Crystal & Space group & System & Functional & Remark & E_surf [J/m2] \\
\hline
KNaSb₂Se₂S₂ & #1 & (101) face & r2SCAN+rVV10 & - & 0.3 \\
LiAlP2S6 & R3 & (0001) surface & r2SCAN+rVV10 & - & 0.1 \\
HfSn2S4 & Pbam & (130) surface & r2SCAN+rVV10 & perhaps lowered by a distortion & 0.2 \\
Zr₂Ir₂GeTe & #115 & (101) face & DFT (PBEsol) & may be polar & 1.6 \\
LiSc₇B₈O₄ & #164 & (0001) face & DFT (r2SCAN) & - & 0.9 \\
HgBe₄Te₅ & #82 & (130) face & DFT (r2SCAN) & - & 0.5 \\
Ga2Te5 & I4/m & (110) surface & r2SCAN+rVV10 & - & 0.3 \\
Ta₉C₅ & #166 & (0001) face & DFT (PBEsol) & - & 3.1 \\
CaZr₂N₃ & #164 & (10-12) face & DFT (r2SCAN) & - & 1.3 \\
B₆TeO₁₂ & #148 & (10-11) face & DFT (r2SCAN) & perhaps lowered by a distortion & 0.5 \\
Ta6MnFe17Ga8 & I4mm & (001) surface & DFT (r2SCAN) & - & 2.5 \\
HfSnO4 & P2/c & (111) surface & DFT (r2SCAN) & - & 1.4 \\
Dy₆Ga₃Sn₇ & #174 & (21-30) face & DFT (r2SCAN) & - & 0.9 \\
YTa₂O₆ & #26 & (210) face & DFT (r2SCAN) & - & 1.1 \\
HfO & #189 & (10-11) face & DFT (r2SCAN) & - & 1.6 \\
Hg2VO3 & P-1 & (010) surface & DFT (r2SCAN) & perhaps lowered by a distortion & 0.3 \\
KLiC₂ & #62 & (210) face & r2SCAN+rVV10 & - & 0.5 \\
Mg₂InSbN₄ & #121 & (111) face & DFT (r2SCAN) & may be polar & 2.0 \\
SiPF₇ & #1 & (210) face & r2SCAN+rVV10 & - & 0.1 \\
Sc2ReRu & Fm-3m & (110) surface & DFT (r2SCAN) & - & 1.3 \\
TlHg₃Cd₃SnAs₃Se₁₂ & #146 & (11-20) face & r2SCAN+rVV10 & may be polar & 0.5 \\
Sc₂Ti₂MoIn & #123 & (103) face & DFT (PBEsol) & - & 1.7 \\
OF₂ & #44 & (010) face & r2SCAN+rVV10 & - & 0.1 \\
SrCo₂Al₉ & #191 & (21-31) face, treated as non-magnetic & DFT (r2SCAN) & - & 1.5 \\
Pd6Zn5 & I4/mmm & (110) surface & DFT (r2SCAN) & - & 1.5 \\
BiIrTe & #198 & (110) face & r2SCAN+rVV10 & - & 1.4 \\
Sc₅Ge₃ & #193 & (0001) face & DFT (r2SCAN) & - & 1.4 \\
(C₂H₆)(CH₄)(HCl)₂(PCl₂F) & #2 & (20-1) face & r2SCAN+rVV10 & perhaps lowered by a distortion & 0.1 \\
Ag2InBTe4 & I-4 & (102) surface & DFT (r2SCAN) & - & 0.3 \\
InGa₂Al₂Sb₅ & #5 & (110) face & r2SCAN+rVV10 & - & 0.8 \\
Cs2LuGaO4 & P1 & (10-1) surface & DFT (r2SCAN) & perhaps lowered by a distortion & 0.7 \\
SnGe₂O₆ & #162 & (11-20) face & DFT (r2SCAN) & - & 1.5 \\